Computed values

Y2Rh2Ge (C2/c) was studied in r2SCAN, where its 400–700 nm absorption cross section per volume of a sphere in water in the small-particle limit equals 16 μm²/μm³ and its 700–1350 nm absorption cross section per volume of a sphere in water in the small-particle limit equals 5.1 μm²/μm³.